Compound & Symmetry & Case & Theory & Remark & Result \\
\hline
EuRu$_2$P$_2$ & I4/mmm & neutral $\mathrm{V_{Eu}}$, 25-atom supercell & DFT-PBEsol & - & density of states within about 0.4 eV of the Fermi level 1.187 states/eV per atom; spin polarisation near the Fermi level 71.05 %; net spin moment of the cell 27.06 μB; largest spin moment on one atom 6.668 μB \\
O$_8$V$_3$Zn$_2$ & C2/m & Nb substitutional on vanadium (site 1 of 2), site fraction 1/6 & DFT-PBEsol & - & density of states within about 0.4 eV of the Fermi level 0.323 states/eV per atom; spin polarisation near the Fermi level 38.44 %; net spin moment of the cell 1.964 μB; largest spin moment on one atom 1.060 μB \\
Se$_2$V & P6$_3$/mmc & Sb substitutional on Se (site 1 of 2), x_Sb = 12.5% & rVV10+SOC & - & density of states within about 0.4 eV of the Fermi level 0.599 states/eV per atom; net spin moment of the cell 2.937 μB; largest spin moment on one atom 0.905 μB; largest orbital moment on one atom, in size 0.007 μB \\
AsPSe$_2$Y$_4$ & P2/m & S substitutional on P, site fraction 1/4 & DFT-HSE06 & - & density of states within about 0.4 eV of the Fermi level 0.280 states/eV per atom \\
hexagonal OZr & - & - & r²SCAN+SOC & doubtful: the average over energy may be far from the value at the Fermi level itself, and can even change the other way & density of states within about 0.4 eV of the Fermi level 0.051 states/eV per atom \\
Pt7Cu5 & P4mm & - & DFT-PBEsol & - & density of states within about 0.4 eV of the Fermi level 1.000 states/eV per atom \\
Al$_4$RuTaTi$_2$ & Pmm2 & neutral Al vacancy (site 2 of 4), 32 atoms per supercell & DFT-r2SCAN & - & density of states within about 0.4 eV of the Fermi level 0.701 states/eV per atom \\
Nb2WS5Se & Cm & - & HISS & - & density of states within about 0.4 eV of the Fermi level 0.454 states/eV per atom \\